Calculated properties

* Cs2Te6Zr3 (space group C2/m, no. 12): r2SCAN meta-GGA D_calc 5.31 g/cm3, energy relative to competing phases 14 meV per atom, atomization energy per atom 4.10 eV atom⁻¹, density of states at the Fermi energy 0.47 per eV per atom
* CaMg2Ga4 (space group I4/mmm): r2SCAN meta-GGA D_calc 4.37 g/cm3, energy relative to competing phases 101 meV per atom, atomization energy per atom 2.67 eV atom⁻¹, density of states at the Fermi energy 0.46 per eV per atom
* HfSb (space group P2_13, no. 198): r²SCAN+rVV10 D_calc 11.42 g/cm3, atomization energy per atom 5.39 eV atom⁻¹, density of states at the Fermi energy 0.39 per eV per atom
* NpPd5Al2 (space group I4/mmm): r2SCAN meta-GGA D_calc 10.58 g/cm3, energy relative to competing phases -35 meV per atom, atomization energy per atom 4.86 eV atom⁻¹, density of states at the Fermi energy 0.30 per eV per atom